Simulation summary

At the PBEsol level, Ca2Ir2GaSi (P4mm) shows an ab-plane ρ × λ of 19.11 10⁻¹⁶ Ω m², a c-axis resistivity–mean free path product of 24.15 10⁻¹⁶ Ω m², a Poisson's ratio (Voigt–Reuss–Hill average) of 0.228, a polycrystalline longitudinal sound velocity of 4.301 km s⁻¹, a polycrystalline transverse sound velocity of 2.553 km s⁻¹ and a Θ_D (elastic) of 310.4 K.
At the r²SCAN level, BaPdGe2 (R-3m) shows an ab-plane ρ × λ of 17.28 10⁻¹⁶ Ω m² and a c-axis resistivity–mean free path product of 39.90 10⁻¹⁶ Ω m².
According to PBEsol, BaSr2Zn (P4mm) has an ab-plane ρ × λ of 21.77 10⁻¹⁶ Ω m², a c-axis resistivity–mean free path product of 25.18 10⁻¹⁶ Ω m², a Poisson's ratio (Voigt–Reuss–Hill average) of 0.220, a polycrystalline longitudinal sound velocity of 2.884 km s⁻¹, a polycrystalline transverse sound velocity of 1.728 km s⁻¹ and a Θ_D (elastic) of 164.7 K.
According to PBEsol, cubic ReO3 (+1.5% strain applied along the [111] axis) has an ab-plane ρ × λ of 13.19 10⁻¹⁶ Ω m², a c-axis resistivity–mean free path product of 12.77 10⁻¹⁶ Ω m², a strain energy of 1.803 meV/atom and a uniaxial tensile stress (negative in compression) of 2.952 GPa.